At the DFT-r2SCAN level, a Zn atom (bonded to 4 O; to 5 O without the defect; 2.59 Å from the defect) at an O vacancy holding one H (charge -1; as H on metal; the missing O was bonded to 2 In, 1 Ga and 1 Zn; nearest metals Ga at 1.7 Å, Zn at 2.6 Å, In at 2.6 Å, In at 3.0 Å and Zn at 3.4 Å) in amorphous InGaZnO4 of low density (4.75 g/cm³) (remark: such values missed their lab check; a learned potential made the glass; it may ionize in a larger cell; metals trap two of the electrons, and in HSE06 such forms are almost never as stable as charge +1; includes a lasting rearrangement of the glass; the sign means little, as η is near 1) shows a quadrupole coupling C_Q of ⁶⁷Zn of -40.6 MHz and a field-gradient asymmetry η of 0.95.

According to DFT-r2SCAN, a Zn atom (neighbours O at 1.92, 1.94, 2.06 and 2.24 Å; nearest metal Zn at 3.12 Å; 1.92 Å from the defect) at an O vacancy (charge +2; the missing O was bonded to 1 In and 3 Zn; nearest metals Zn at 1.9 Å, In at 2.1 Å, Zn at 2.2 Å, Zn at 3.1 Å and Zn at 3.2 Å) in a-In-Zn-O (cation ratio In:Zn = 1:1) (remark: such values missed their lab check; a learned potential made the glass) has a quadrupole coupling C_Q of ⁶⁷Zn of 51.0 MHz and a field-gradient asymmetry η of 0.47.

According to LAK on r2SCAN geometries, a Zn atom (bonded to 5 O; to 4 O without the defect; 2.50 Å from the defect) at interstitial H (charge -1; as a hydroxyl; nearest metals Ga at 2.3 Å, Zn at 2.5 Å, Zn at 2.8 Å, Zn at 2.9 Å and Zn at 3.0 Å) in amorphous Ga-Zn oxide (Ga:Zn = 1:1) (remark: such values missed their lab check; a learned potential made the glass; metals trap two of the electrons, and in HSE06 such forms are almost never as stable as charge +1; includes a lasting rearrangement of the glass) has a quadrupole coupling C_Q of ⁶⁷Zn of -11.1 MHz.

According to HSE06 on r2SCAN geometries, a Zn atom (bonded to 4 O; 3.37 Å from the defect) at an O vacancy holding one H (charge -1; as H on metal; the missing O was bonded to 1 In, 1 Ga and 1 Zn; nearest metals Ga at 2.1 Å, Zn at 2.3 Å, Zn at 3.1 Å, In at 3.4 Å and Zn at 3.5 Å) in In-Ga-Zn oxide (amorphous, 1:3:6 metal atomic ratio) (remark: such values missed their lab check; a learned potential made the glass; it may ionize in a larger cell; metals trap two of the electrons, and in HSE06 such forms are almost never as stable as charge +1) has a quadrupole coupling C_Q of ⁶⁷Zn of -14.7 MHz.

According to DFT-r2SCAN, a Zn atom (bonded to 4 O; 3.27 Å from the defect) at interstitial H (charge -1; as H on metal; nearest metals Zn at 1.5 Å, Zn at 1.9 Å, Zn at 2.3 Å, In at 2.7 Å and Zn at 3.3 Å) in In-Ga-Zn oxide (amorphous, 2:1:2 metal atomic ratio) (remark: such values missed their lab check; a learned potential made the glass; usually not the lowest form at this charge; includes a lasting rearrangement of the glass) has a quadrupole coupling C_Q of ⁶⁷Zn of 17.0 MHz and a field-gradient asymmetry η of 0.35.

At the HSE06 on r2SCAN geometries level, a Zn atom (bonded to 5 O; to 4 O without the defect; 3.98 Å from the defect) at an O vacancy holding one H (charge +1; as H on metal; the missing O was bonded to 2 Ga and 1 Zn; nearest metals Ga at 1.7 Å, Zn at 1.8 Å, Ga at 3.0 Å, Zn at 3.5 Å and Zn at 3.5 Å) in amorphous Ga-Zn oxide (Ga:Zn = 1:5) (remark: such values missed their lab check; a learned potential made the glass; includes a lasting rearrangement of the glass) shows a quadrupole coupling C_Q of ⁶⁷Zn of -11.9 MHz.

According to DFT-r2SCAN, a Zn atom (bonded to 4 O; 3.65 Å from the defect) at an O vacancy (charge +2; the missing O was bonded to 3 In and 1 Zn; nearest metals Zn at 1.7 Å, In at 2.6 Å, In at 2.7 Å, In at 2.8 Å and Zn at 3.2 Å) in a-In-Zn-O (cation ratio In:Zn = 1:3) (remark: such values missed their lab check; a learned potential made the glass; includes a lasting rearrangement of the glass; the sign means little, as η is near 1) has a quadrupole coupling C_Q of ⁶⁷Zn of 15.4 MHz and a field-gradient asymmetry η of 0.98.

At the LAK on r2SCAN geometries level, a Zn atom (bonded to 4 O; 3.12 Å from the defect) at an O vacancy (charge 0; the missing O was bonded to 2 In and 1 Ga; nearest metals In at 2.0 Å, In at 2.4 Å, Ga at 2.6 Å, Zn at 3.1 Å and In at 3.8 Å) in In-Ga-Zn oxide (amorphous, 1:1:2 metal atomic ratio) (remark: such values missed their lab check; a learned potential made the glass) shows a quadrupole coupling C_Q of ⁶⁷Zn of -22.0 MHz.

At the HSE06 on r2SCAN geometries level, a Zn atom (bonded to 3 O and 1 H; to 4 O without the defect; 1.69 Å from the defect) at an O vacancy holding one H (charge -1; as H on metal; the missing O was bonded to 4 Zn; nearest metals Zn at 1.6 Å, Zn at 1.8 Å, Zn at 1.9 Å, Zn at 2.1 Å and Zn at 2.9 Å) in a-Ga-Zn-O (cation ratio Ga:Zn = 1:2) (remark: such values missed their lab check; a learned potential made the glass; it may ionize in a larger cell; metals trap two of the electrons, and in HSE06 such forms are almost never as stable as charge +1) shows a quadrupole coupling C_Q of ⁶⁷Zn of 20.1 MHz.

At the HSE06 on r2SCAN geometries level, a Zn atom (bonded to 4 O; 2.48 Å from the defect) at an O vacancy (charge 0; the missing O was bonded to 1 In, 1 Ga and 1 Zn; nearest metals Ga at 1.4 Å, In at 1.8 Å, Zn at 2.5 Å, In at 3.5 Å and In at 3.5 Å) in In-Ga-Zn oxide (amorphous, 1:1:4 metal atomic ratio) (remark: such values missed their lab check; a learned potential made the glass) shows a quadrupole coupling C_Q of ⁶⁷Zn of 19.8 MHz.

According to LAK on r2SCAN geometries, a Zn atom (bonded to 3 O; to 4 O without the defect; 2.49 Å from the defect) at an O vacancy holding one H (charge +1; as H on metal; the missing O was bonded to 2 In and 2 Zn; nearest metals Zn at 2.0 Å, In at 2.2 Å, In at 2.2 Å, Zn at 2.5 Å and Zn at 3.5 Å) in In-Ga-Zn oxide (amorphous, 2:1:1 metal atomic ratio) (remark: such values missed their lab check; a learned potential made the glass) has a quadrupole coupling C_Q of ⁶⁷Zn of 59.5 MHz.

According to r2SCAN with semicore states, a Zn atom (bonded to 5 O at 1.97 to 2.34 Å) in In-Ga-Zn oxide (amorphous, 5:1:6 metal atomic ratio) (sample 1, generated by quenching, no defect introduced) (remark: such values missed their lab check; a learned potential made the glass) has a quadrupole coupling C_Q of ⁶⁷Zn of 16.9 MHz.

According to DFT-r2SCAN, a Zn atom (bonded to 4 O at 1.92 to 2.07 Å) in In-Ga-Zn oxide (amorphous, 4:2:3 metal atomic ratio) (sample 5, generated by quenching, no defect introduced) (remark: such values missed their lab check; a learned potential made the glass) has a quadrupole coupling C_Q of ⁶⁷Zn of -24.3 MHz and a field-gradient asymmetry η of 0.42.

At the DFT-r2SCAN level, a Zn atom (bonded to 4 O at 1.96 to 2.10 Å) in In-Ga-Zn oxide (amorphous, 3:1:2 metal atomic ratio) (sample 4, generated by quenching, no defect introduced) (remark: such values missed their lab check; a learned potential made the glass) shows a quadrupole coupling C_Q of ⁶⁷Zn of -22.4 MHz and a field-gradient asymmetry η of 0.74.

According to LAK on r2SCAN geometries, a Zn atom (bonded to 4 O at 1.92 to 2.06 Å) in In-Ga-Zn oxide (amorphous, 2:2:1 metal atomic ratio) (sample 2, generated by quenching, no defect introduced) (remark: such values missed their lab check; a learned potential made the glass; the sign means little, as η is near 1) has a quadrupole coupling C_Q of ⁶⁷Zn of 26.6 MHz.

At the DFT-r2SCAN level, a Zn atom (bonded to 4 O at 1.91 to 2.13 Å) in In-Ga-Zn oxide (amorphous, 10:1:1 metal atomic ratio) (sample 1, generated by quenching, no defect introduced) (remark: such values missed their lab check; a learned potential made the glass) shows a quadrupole coupling C_Q of ⁶⁷Zn of 28.6 MHz and a field-gradient asymmetry η of 0.25.

At the LAK on r2SCAN geometries level, a Zn atom (bonded to 5 O; 3.73 Å from the defect) at interstitial H (charge -1; as a hydroxyl; nearest metals Ga at 2.4 Å, Zn at 2.6 Å, In at 2.9 Å, Zn at 3.0 Å and Zn at 3.0 Å) in In-Ga-Zn oxide (amorphous, 1:3:2 metal atomic ratio) (remark: such values missed their lab check; a learned potential made the glass; metals trap two of the electrons, and in HSE06 such forms are almost never as stable as charge +1; includes a lasting rearrangement of the glass) shows a quadrupole coupling C_Q of ⁶⁷Zn of -17.6 MHz.

According to HSE06 on r2SCAN geometries, a Zn atom (bonded to 4 O; 3.11 Å from the defect) at interstitial H (charge -1; as H on metal; nearest metals Zn at 1.7 Å, In at 2.0 Å, In at 3.0 Å, Zn at 3.1 Å and In at 3.5 Å) in In-Ga-Zn oxide (amorphous, 5:1:3 metal atomic ratio) (remark: such values missed their lab check; a learned potential made the glass; usually not the lowest form at this charge; the sign means little, as η is near 1) has a quadrupole coupling C_Q of ⁶⁷Zn of -17.7 MHz.